Task: estimate the r2SCAN ΔSCF result for Bi replacing Hf in monoclinic hafnium dioxide in P2_1/c (charge -1, atom: Hf with 7 O at 1.99 to 2.25 Å, 3.9 Å from the defect) (remark: such values missed their lab check, which had only other elements; the frozen core may make Hf's shifts 10 to 20% too large).
Answer: Hf 4f core-level binding energy shift from the defect-free crystal -0.31 eV, initial-state contribution to the Hf 4f core-level shift relative to the perfect crystal -0.27 eV and ΔE_B(Hf 4f) due to final-state effects (vs. the pristine host) -0.04 eV

Q: What does PBEsol ΔSCF on HSE06 geometries give for a Hf atom (bonded to 6 O at 2.02 to 2.22 Å; 2.4 Å from the defect's centre; 1.5 Å into the monoclinic HfO2 from the interface) at an O vacancy (charge -1; spin moment 1 μB; 0.2 Å into the monoclinic HfO2 from the interface) in a stack of monoclinic HfO2(001) film on an amorphous SiO2 substrate (remark: atoms' shifts narrowly missed their lab check; one small model of the interface; the mean of any spin-split line; the frozen core made Hf's shifts 21% too large in test molecules)?
A: The ΔBE of Hf 4f (reference: mean line inside monoclinic HfO2, defect absent) is -0.93 eV.

Task: estimate the PBEsol ΔSCF on HSE06 geometries result for a Hf atom (bonded to 6 O at 2.05 to 2.28 Å and 1 Si at 2.99 Å; 2.0 Å from the defect's centre; 1.4 Å into the orthorhombic Hf0.5Zr0.5O2 from the interface) at an O vacancy (charge 0; 0.3 Å into the orthorhombic Hf0.5Zr0.5O2 from the interface) in a stack of orthorhombic Hf0.5Zr0.5O2(100) film on an amorphous SiO2 substrate (remark: atoms' shifts narrowly missed their lab check; one small model of the interface; the alloy is an ordered stand-in; the frozen core made Hf's shifts 21% too large in test molecules).
Answer: core-level Hf 4f binding-energy shift (relative to the mean line inside the orthorhombic Hf0.5Zr0.5O2 without the defect) 0.03 eV, initial-state part of the Hf 4f shift (relative to the mean line inside the orthorhombic Hf0.5Zr0.5O2 without the defect) 0.11 eV and final-state binding-energy shift ΔE_final of Hf 4f w.r.t. the interior average of defect-free o-phase Hf0.5Zr0.5O2 -0.08 eV

Q: What does LAK ΔSCF on r2SCAN geometries give for a Hf atom (bonded to 5 O at 1.99 to 2.19 Å and 1 F at 2.02 Å; bonded to the added F; 3.6 Å into the monoclinic HfO2(010) from the electrode's outer plane) at interstitial F (2.6 Å into the monoclinic HfO2(010) from the electrode's outer plane) in a stack of TiN(001)/monoclinic HfO2(010)/TiN(001) capacitor with excess oxygen (3.7 atoms/nm²) (remark: atoms' shifts narrowly missed their lab check; one small model of the interface; includes a wider rearrangement of the stack; without the defect, a final state screened by an electron from the metal, up to 1 eV under the poorly screened one; the frozen core made Hf's shifts 21% too large in test molecules)?
A: The Hf 4f core-level shift (CLS) referenced to the same atom in the defect-free cell is -0.13 eV.

Q: What does PBEsol ΔSCF on r2SCAN geometries give for Mg replacing Hf in monoclinic HZO (HfZrO4) in Pc (polar orthorhombic phase, Hf and Zr in alternate (001) planes, charge -2, atom: Hf with 7 O at 2.05 to 2.28 Å, 3.6 Å from the defect) (remark: such values missed their lab check, which had only other elements; the frozen core may make Hf's shifts 10 to 20% too large)?
A: The Hf 4f core-level binding energy shift from the defect-free crystal is -0.40 eV.